Simulation summary

| Crystal | Symmetry | Case | Functional | Remark | Quadrupole interaction constant eQV_zz/h for zirconium-91 [MHz] |
|---|---|---|---|---|---|
| HfZrO4 | Pc | Mg on Hf's site next to W on Hf's site, polar orthorhombic phase, Hf and Zr in alternate (001) planes, charge -2, spin 1, about C1 symmetry, nucleus: Zr with 7 O at 2.03 to 2.26 Å, 3.4 Å from the atom with the most spin | PBEsol on HSE06 geometries | not checked against measurements | -20.2 |
| monoclinic zirconia | P2$_{1}$/c, monoclinic | niobium atom occupying a zirconium lattice site paired with an oxygen interstitial, charge 0, spin 1/2, about C1 symmetry, nucleus: Zr with 7 O at 2.06 to 2.30 Å, 3.13 Å from the atom with the most spin | PBEsol on HSE06 geometries | this charge is never the stable one; the sign means little, as η is near 1 | 21.4 |